Simulation summary

PBEsol predicts that CoPdMnNi [C2/m] has a DOS within ~0.4 eV of EF of 1.414 states/eV per atom, an electron spin polarization in an energy window around EF of -15.77 % and a maximum local spin moment of 1.800 Bohr magnetons.
r²SCAN predicts that Zr₆ScHfSb₄P₄ [Cm, monoclinic] has a cell volume per atom of 21 Å³/atom.
SevenNet-l3i5 (machine-learned potential) gives Sc₄CS₃ [I4/mmm, tetragonal] (remark: without LO-TO splitting) a highest-frequency Γ mode without LO–TO splitting of 526 cm-1.
optB88-vdW gives a sheet of HfTiTe4 [P2/m] (2 layers) a DOS within ~0.2 eV of EF of 0.312 states/eV per atom.